Calculated properties

| compound | symmetry | system | functional | remark | result |
|---|---|---|---|---|---|
| L21 Co₂FeSi | - | ruthenium dopant on an iron site, 1 in 8 | r2SCAN meta-GGA | doubtful | density of states within about 0.4 eV of the Fermi level 0.314 states/eV per atom; spin polarisation near the Fermi level -7.46 % |
| orthorhombic HfZrH₄ | Imma, no. 74 | neutral oxygen interstitial, 24-atom cell | DFT (PBE) | - | density of states within about 0.4 eV of the Fermi level 0.249 states/eV per atom |